DFT results

Ba3SrSi8O8N8 (P1) by HSE06 hybrid DFT -> theoretical band gap 5.6 eV
rock salt SrO (Fm-3m) by r2SCAN meta-GGA -> depth of the hole polaron level 1.32 eV, STH binding energy 0.36 eV, O-centered hole polaron level depth 1.32 eV
Ba2Ag5Zn5 (Amm2) by r2SCAN+rVV10 -> theoretical band gap 0.0 eV
CaAl2O4 (P2_1/c), interstitial nickel by r2SCAN meta-GGA -> E_bind (single Ni interstitial) -3.17 eV, relaxation volume of one Ni interstitial 11.1 Å^3, change in total magnetic moment of the cell on adding one Ni atom 0.00 μB